First-principles data

DFT (PBE) predicts that TaSiC2 (space group P3m1, No. 156) ((0001)-plane biaxial strain: +1.5%) has a density of states within about 0.2 eV of the Fermi level of 0.487 states/eV per atom, a mean Fermi velocity of 3.346 10⁵ m/s, an energy relative to the unstrained cell of 6.294 meV/atom and a mean in-plane stress, positive in tension of 5.819 GPa.
r²SCAN+rVV10 gives Ge2ScGaTe5 (space group P3m1, No. 156) a density of states within about 0.2 eV of the Fermi level of 0.374 states/eV per atom.
DFT (PBEsol) gives MoN (molybdenum mononitride) (space group P63/mmc, No. 194) ((0001)-plane biaxial strain: +2%) a density of states within about 0.2 eV of the Fermi level of 0.389 states/eV per atom, an energy relative to the unstrained cell of 17.18 meV/atom and a mean in-plane stress, positive in tension of 13.42 GPa.
SCAN gives intermetallic Ru2PtNi (space group P3m1, No. 156) (remark: doubtful: the k-mesh, or the interpolation on it, may be too coarse) a density of states within about 0.2 eV of the Fermi level of 1.146 states/eV per atom.